Calculated properties

Within CCSD(T)//ωB97X-D3(BJ), the gas-phase dissociative ionization e⁻ + iPrCpH → C7H9 (SMILES C[CH]C1=CC=CC1) + CH3⁺ + 2 e⁻ (parent molecule: 1-isopropylcyclopentadiene) is found to have a thermodynamic threshold energy at 0 K of 12.73 eV.